Calculated properties

## monolayer Ga2S3 in the α-In2Se3 structure, in a form with sixfold metals and the middle anion centred (AbCaB), on its own relaxed lattice
r2SCAN+rVV10 results
remark: not checked against measurements
relative energy (polar phase set to zero): 392.55 meV per 5-atom cell